Simulation summary

Within r2SCAN+rVV10, InPS4 in No. 14 is found to have a m_h at 5° to [001] of 1.0 m₀, an effective mass of holes in the b direction of 2.5 m₀ and an effective hole mass along a direction tilted 5° from the normal to the b–c plane of 13 m₀.
Within r2SCAN+rVV10, Na3Pm2TmSe6 in No. 12 is found to have an effective mass of holes in the b direction of 0.74 m₀, a hole effective mass along [100] of 0.75 m₀ and a hole effective mass perpendicular to the ab plane of 1.6 m₀.
BiXeF9 in P-1 was studied in r2SCAN+rVV10, where its hole effective mass at 3° from the b axis equals 7.5 m₀.
FrCdCmSe3 in Cmcm was studied in r2SCAN+rVV10, where its hole effective mass along [100] equals 0.61 m₀, its hole mass parallel to the c-axis equals 2.8 m₀ and its effective mass of holes in the b direction equals 3.5 m₀.
CrO(PO4) in P4/n was studied in r2SCAN+U+rVV10, where its hole effective mass m_h* in the (001) plane equals 5.0 m₀ and its hole mass parallel to the c-axis equals 31 m₀.
Within r2SCAN+rVV10, Rb8O3F2 in C2/m is found to have a m_h at 2° to [001] of 15 m₀.
Within r2SCAN+rVV10, CsLuSe2 in No. 194 is found to have a hole effective mass m_h* in the (001) plane of 0.56 m₀ and a hole mass parallel to the c-axis of 40 m₀.
La2CoMnO6 in R-3 was studied in r2SCAN+U, where its hole effective mass m_h* in the (001) plane equals 0.76 m₀ and its hole mass parallel to the c-axis equals 0.93 m₀.
Rb3Tl3HgF8 in No. 166 was studied in r²SCAN, where its hole effective mass m_h* in the (001) plane equals 8.7 m₀ and its hole mass parallel to the c-axis equals 9.9 m₀.
K7SrGd2B15O30 in R32 was studied in r²SCAN, where its hole effective mass m_h* in the (001) plane equals 3.5 m₀ and its hole mass parallel to the c-axis equals 3.7 m₀.
Na3CoSc3O8 in R-3m was studied in r2SCAN+U, where its hole effective mass m_h* in the (001) plane equals 2.4 m₀.
Within r²SCAN, LaAl2CmO6 in No. 44 is found to have a hole effective mass along [100] of 1.2 m₀, a hole mass parallel to the c-axis of 1.5 m₀ and an effective mass of holes in the b direction of 2.0 m₀.